Compound; System; Theory; Remark; O 1s core-level shift (CLS) from the mean O binding energy in the pristine film [eV]
a-In–Ga–Zn–O with cation ratio In:Ga:Zn = 2:1:3; "O atom (neighbours In at 2.13 Å (which has 5 O), In at 2.16 Å (5 O), In at 2.23 Å (6 O), In at 2.27 Å (6 O); 2.84 Å from the defect) at an O vacancy (charge 0; the missing O was bonded to 1 In, 1 Ga and 1 Zn; nearest metals Ga at 1.7 Å, Zn at 1.7 Å, In at 2.2 Å, In at 3.0 Å and Zn at 3.3 Å)"; HSE06 ΔSCF on r²SCAN geometries; "not checked against measurements; a learned potential made the glass"; 0.04